Crystal	Case	Theory	Remark	E_ads − E_ads(clean surface), positive if weaker [eV]
NH₃ adsorbed on Mo(110) already carrying 2.9 (CH₃)₃CN adsorbates per square nanometre	in-plane cell area 1.75 nm²	optB88-vdW//rev-vdW-DF2	the same calculation in rev-vdW-DF2 missed its lab check on clean surfaces; the clean surface's cell may differ in width	0.28